crystal; symmetry; theory; remark; alloy formation enthalpy from the I4/mmm parent compounds Cs2CdCl4 and Cs2CdF4 [meV atom⁻¹]
CdCs2Cl3F; I4mm; DFT-LDA; doubtful: it includes the strain energy of another functional's geometry; 56.57